Within r2SCAN+rVV10 with HSE06 band edges, the polar orthorhombic hafnia-structured HfO₂ (210)–K (110) interface is found to have an n-type barrier height of 1.36 eV.
CdZr on an a-Al₂O₃ substrate was studied in r2SCAN meta-GGA (remark: a learned potential made the glass; this method failed a lab check: effective work function on HfO₂), where its eWF equals 3.810 eV.
a vertical WTeSe/MoTeSe heterostructure of monolayers was studied in HSE06 with r2SCAN's spin-orbit shift, where its computed band gap Eg of MoTeSe equals 1.592 eV and its computed band gap Eg of WTeSe equals 1.493 eV.
Au₃W on an a-HfO₂ substrate was studied in r2SCAN meta-GGA (remark: a learned potential made the glass), where its vacuum work function of the electrode cleaved from the insulator equals 4.830 eV and its W_sep (unrelaxed) equals 0.844 J/m^2.
CuAl (001) deposited on Mo₂B (001) was studied in r2SCAN+rVV10, where its work of separation equals 4.27 J/m^2, its minimum atom–atom distance between film and substrate equals 2.50 Å and its CPD equals -1.06 eV.
Within r2SCAN+rVV10, B (011̄2) deposited on HfO₂ (001) [Pbca] is found to have a work of separation of 2.58 J/m^2, a minimum atom–atom distance between film and substrate of 1.41 Å and a potential step due to the interface dipole of -0.06 eV.
SnS₂ monolayer in contact with CuZn (110) was studied in r2SCAN+rVV10 with HSE06 band edges (remark: the sheet didn't stay whole; this method failed a lab check: a barrier's change between two contacts, against spectra), where its n-type barrier height equals 0.816 eV and its p-type barrier height equals 1.647 eV.
Within r2SCAN+rVV10 with dielectric-dependent hybrid r2SCAN band edges, GaSb (100)/CdSnAs₂ (100), lattice match 3 (remark: not checked against measurements) is found to have a valence band offset (GaSb relative to CdSnAs₂) of 0.47 eV and a conduction band offset (GaSb relative to CdSnAs₂) of 0.86 eV.
Within r2SCAN+rVV10 with HSE06 band edges, P21/c La2Si2O7(100) on P63/mmc BaAgSb(0001) is found to have a valence band offset (La₂Si₂O₇ relative to BaAgSb) of -5.11 eV and a conduction band offset (La₂Si₂O₇ relative to BaAgSb) of 1.49 eV.
Within HSE06 + SOC, the interface of In₀.₀₆₂₅Al₀.₇₅Ga₀.₁₈₇₅Sb with GaSb grown on GaSb(001) is found to have a conduction band offset (GaSb relative to In₀.₀₆₂₅Al₀.₇₅Ga₀.₁₈₇₅Sb) of -0.416 eV, a valence band offset (In₀.₀₆₂₅Al₀.₇₅Ga₀.₁₈₇₅Sb relative to GaSb) of -0.311 eV, a computed band gap Eg of In₀.₀₆₂₅Al₀.₇₅Ga₀.₁₈₇₅Sb of 1.317 eV and a computed band gap Eg of GaSb of 0.589 eV.
Within r2SCAN+rVV10 with HSE06 band edges, TbNiSb (100)/Cu₂CdSnTe₄ (001) (remark: 4f levels left out) is found to have a valence band offset (TbNiSb relative to Cu₂CdSnTe₄) of 0.30 eV and a conduction band offset (TbNiSb relative to Cu₂CdSnTe₄) of 0.24 eV.
Si (111) with a Zr₃Si₂ overlayer, with In segregated at the interface was studied in r2SCAN meta-GGA, where its interface energy equals 0.98 J/m^2.
Au3Cu on 4H-SiC(0001) was studied in r2SCAN with HSE06 band edges (remark: this method failed its lab check), where its n-type barrier height equals 1.58 eV and its p-type barrier height equals 1.56 eV.
Ni₃Si (110) deposited on Mn₅Ge₃ (101̄0) was studied in r2SCAN+rVV10, where its work of separation equals 3.78 J/m^2, its minimum atom–atom distance between film and substrate equals 2.31 Å and its CPD equals -0.60 eV.
Within r2SCAN+rVV10, Li₂Te (111) deposited on Bi₄O₇ (010) is found to have a work of separation of 0.89 J/m^2, a minimum atom–atom distance between film and substrate of 1.89 Å and a potential step due to the interface dipole of 0.85 eV.
Within r2SCAN+rVV10, the LaOCl (001)–Cu (111) interface (remark: this method failed a lab check: a work of adhesion's change between two substrates) is found to have a work of separation of 0.45 J/m^2, an effective work of adhesion min(W_sep, 2γ_metal) of 0.45 J/m^2 and a contact angle (CA) of 139 °.